DFT results

Compound & Symmetry & System & Theory & Remark & Result & measured \\
\hline
Co3InSnS2 & R-3m & Bi substituting for Sn, 1 in 4 & DFT-PBE & - & net magnetic moment of the simulation cell (spin only) 1 μB; highest spin moment of any atom 0.120 μB & - \\
NbW2CN2 & P-6m2 & - & PET-MAD-S 1.6 (machine-learned potential) & - & bulk modulus B0 283 GPa & - \\
cubic perovskite strontium stannate & - & Bi substitutional on Sn, substituted fraction x = 1/8 & mBJ & - & net magnetic moment of the simulation cell (spin only) 0.926 μB; highest spin moment of any atom 0.210 μB & - \\
ordered NbSe1.5Te0.5 & P3m1 & Sb substitutional on Se (site 1 of 3), +1% equibiaxial strain parallel to (0001), Sb doping level 16.7% & DFT-r2SCAN & - & DOS within ~0.4 eV of EF 0.753 states/eV per atom & - \\
antifluorite magnesium silicide & - & neutral missing Mg atom, in the magnesium-rich limit, using a cell of 24 atoms & DFT-PBEsol & doubtful & ΔEf 1.9 eV & - \\
ordered W0.5Mo0.5Ge0.5Si1.5(0 1 0) slab & Amm2 & film thickness 4.6 Å & PBE+rVV10L & doubtful & DOS within ~0.2 eV of EF 0.737 states/eV per atom & - \\
WSBr & F-43m & Re substitutional on W, substituted fraction x = 1/8 & BLYP & doubtful & net magnetic moment of the simulation cell (spin only) 0.430 μB; highest spin moment of any atom 0.163 μB & - \\
B2 ScAl & Pm-3m & - & WC & - & theoretical bandgap energy 0.0 eV & - \\
KH (potassium hydride) & Fm-3m & (0 0 1)-oriented surface, film thickness 11.2 Å & revPBE & doubtful: the cell, or its vacuum, may be too small for this result & electron affinity χ 0.8 eV & - \\
ScInAlN3 & P3m1 & neutral Al vacancy, 24-atom cell & DFT-PBE & doubtful: the moment doesn't fit the electron count, so bands are partly filled on this k-mesh & net magnetic moment of the simulation cell (spin only) 1.282 μB; highest spin moment of any atom 0.262 μB & - \\
LaNi2SnSi & I4mm & - & DFT-PBEsol & doubtful: it includes the strain energy of another functional's geometry & formation energy per atom -0.6 eV/atom & - \\
Si3GeSn2 & I-4m2 & - & PW91 & - & CBM effective mass 0.06 m₀ & - \\
rock-salt sodium fluoride & - & - & DFT-PBEsol & - & theoretical bandgap energy 5.9 eV & band gap 11.5 eV \\
ordered Zr0.25Ti0.75O2 & I-42m & - & DFT-PBEsol & - & relative permittivity εr (electronic contribution, averaged over directions) 7.180; n∞ (orientational average) 2.679; optical birefringence (extraordinary minus ordinary) -0.346 & - \\
BiSbTe3 & R3m & two-dimensional (2D) nanosheet, 2-layer slab & HSE06@PBE & doubtful & electron affinity χ 4.2 eV & - \\
CoPtNi2Si4 & P21/m & - & DFT-PBEsol & - & lattice constant a 7.749 Å; b 3.351 Å; lattice parameter c 7.774 Å; angle β between the conventional lattice vectors a and c 95.72 degrees & - \\